Computed values

compound; space group; case; theory; result
ordered In0.5Ga0.5As; Pmm2, no. 25; aluminum-for-indium substitution (site 1 of 2), substitution level 1/6; DFT (r2SCAN); "lattice constant a 4.132 Å; lattice constant b 12.47 Å; lattice constant c 5.830 Å; mean distance from the doped site to its 4 nearest neighbours 2.465 Å; change in volume per atom -1.890 %"
BeZnTe2; Pmc2_1, no. 26; (010) facet, d_slab = 7.1 Å; mTASK; electron affinity 2.1 eV